First-principles data

Compound	Space group	System	Method	Remark	Result	experiment
BP	#187	B_P⁰ (site 2 of 2), 36-atom supercell	rev-vdW-DF2	-	calculated HOMO-LUMO gap 0.000 eV	-
Li2SiO3	Cmc21	neutral O interstitial, 48-atom cell	r²SCAN	-	calculated largest energy gap near the Fermi level 4.748 eV; calculated HOMO-LUMO gap 4.748 eV	-
zinc-blende InP	F-43m	-	GGA-PBE	-	lattice constant a 5.947 angstrom	a = 5.869 Å (cubic)
LaGa₂ intermetallic	#74	(001) surface, 4.2 Å thick film	r²SCAN	-	D(E) averaged from about 0.2 eV below to about 0.2 eV above E_F 0.955 states/eV per atom	-
Co₃Cu₂AgSn₂ intermetallic	#25	-	rSCAN	-	calculated band gap 0.00 eV	-
Cd₃Se₂Te	#156	V_Cd⁰ (site 6 of 6), 36-atom supercell	GGA-PBEsol	-	calculated largest energy gap near the Fermi level 0.327 eV; calculated HOMO-LUMO gap 0.000 eV	-
wurtzite CdO	-	V_Cd⁰, in-plane strain: -1% biaxial, plane: (0001), cell size: 36 atoms, μ_Cd at the Cd-rich limit	SCAN	doubtful: it includes the strain energy of another functional's geometry	E_f 5.54 eV	-
Pb₃Sn₂S₃Se₂	#8	-	HSE	doubtful: the step to a band edge, which was taken from another method's bands, may not hold here	calculated HOMO-LUMO gap 0.106 eV	-